Simulation summary

rev-vdW-DF2 gives the band of the symmetric C-H stretch of CH3 bonded to C (mixed with the antisymmetric C-H stretch of CH2 bonded to C and N; the higher in wavenumber of 2 such; one mode per cell) at the reacting site before the step (O)2Hf(NEtMe)2* + H2O → (O)2Hf(NEtMe)(OH)* + HNEtMe (earlier: Hf(NEtMe)4 binds at O-H and loses NEtMe as HNEtMe, then the grafted group loses NEtMe as HNEtMe to another O-H) on amorphous SiO2 with 4.1 OH/nm² (lateral cell size 1.5 nm²) (remark: one small patch, and a learned potential made the glass) a d_avg of the bonds involved in the stretching mode of 1.101 Å.